First-principles data

Within r2SCAN+U, ScPt$_{2}$FeO$_{6}$ (Cccm) is found to have a heat of formation of -1.7 eV per atom. Within DFT (LDA), TiSc$_{4}$O$_{8}$ (Amm2) is found to have a heat of formation of -3.8 eV per atom. Ta$_{6}$Pb$_{4}$O$_{19}$ (I23) was studied in DFT (r2SCAN), where its heat of formation equals -2.6 eV per atom. W$_{12}$Nb$_{2}$Ti$_{2}$La$_{8}$O$_{51}$ (P-3) was studied in DFT (r2SCAN), where its heat of formation equals -2.8 eV per atom. Within r2SCAN+U, CuAg$_{2}$O$_{4}$ (P2$_{1}$) is found to have a heat of formation of -0.3 eV per atom. Within vdW-DF-cx, MgAs$_{2}$Te$_{4}$ (R-3m) is found to have a heat of formation of -0.2 eV per atom. When InF3 (R-3c) is measured, the formation enthalpy is -1189.9 kJ/mol (298 K). Within DFT (r2SCAN), InF3 (R-3c) is found to have a heat of formation of -2.8 eV per atom. Within DFT (r2SCAN), Co8Ir (I4/mmm) is found to have a heat of formation of 0.0 eV per atom. Pd$_{2}$Li$_{2}$H$_{3}$ (Cmmm) was studied in DFT (r2SCAN), where its heat of formation equals -0.4 eV per atom. As measured, TiMg2O4 (Fd-3m) has a formation enthalpy of -2164 kJ/mol (298 K). normal spinel TiMg$_{2}$O$_{4}$ was studied in r2SCAN+U+rVV10, where its heat of formation equals -3.2 eV per atom. ZrTeS (P2$_{1}$/m) was studied in r2SCAN+rVV10, where its heat of formation equals -1.4 eV per atom. Cd$_{17}$La$_{2}$ (R-3m) was studied in DFT (r2SCAN), where its heat of formation equals -0.2 eV per atom. HfTiRu2 (Fm-3m) was studied in DFT (r2SCAN), where its heat of formation equals -0.8 eV per atom. Be$_{3}$BrCl$_{5}$ (Pna2$_{1}$) was studied in HSE06+D3, where its heat of formation equals -1.5 eV per atom. InMg$_{3}$N (Pm-3m) was studied in DFT (r2SCAN), where its heat of formation equals -0.4 eV per atom. AlNi$_{2}$Si$_{3}$ (I-42d) was studied in DFT (r2SCAN), where its heat of formation equals -0.5 eV per atom.